DFT results

L12 TaCo3 (space group Pm-3m), Sr substituting for Ta, 1 in 8; r²SCAN; unit-cell edge length a 3.630 Å; average bond length at the dopant site (12 nearest neighbors) 2.671 Å; per-atom volume change ΔV/V_0 2.524 %
Ti2NbC, film, in (100) orientation,, ≈10-Å-thick layer, indices in the ordered crystal's lattice basis; GGA-PBEsol; unit-cell edge length a 3.029 Å; unit-cell edge length b 7.425 Å; mean distance to the closest neighbouring atom 2.224 Å; geometric thickness (center to center of the outermost atoms) 8.250 Å
cubic CaMg2La (space group No. 225), substitutional Sc on the Ca site, substituted fraction x = 1/8; GGA-PBEsol; unit-cell edge length a 7.789 Å; average bond length at the dopant site (8 nearest neighbors) 3.266 Å; per-atom volume change ΔV/V_0 -1.745 %
Ni4AlGe (space group Pmc21); r²SCAN; unit-cell edge length a 3.761 Å; unit-cell edge length b 7.288 Å; c-axis lattice parameter 4.960 Å
trigonal Ti5V3Al2N6 (space group No. 156); r²SCAN; unit-cell edge length a 2.958 Å; c-axis lattice parameter 22.91 Å
monoclinic HgZn2SeTe2 (space group No. 8); r²SCAN; unit-cell edge length a 22.44 Å; unit-cell edge length b 4.323 Å; c-axis lattice parameter 7.531 Å; angle β between the conventional lattice vectors a and c 109.2 degrees
rhombohedral Mg3Ga (space group No. 166), substitutional Si on the Ga site (site 1 of 2), substituted fraction x = 1/8; r²SCAN; unit-cell edge length a 6.090 Å; c-axis lattice parameter 29.77 Å; average bond length at the dopant site (12 nearest neighbors) 3.024 Å; per-atom volume change ΔV/V_0 -0.621 %
Rb2HgO2 (space group I4/mmm), Se substituting for O, 1 in 18; r²SCAN; unit-cell edge length a 4.193 Å; c-axis lattice parameter 14.39 Å; d_avg (doped site to nearest atom) 2.368 Å; per-atom volume change ΔV/V_0 3.862 %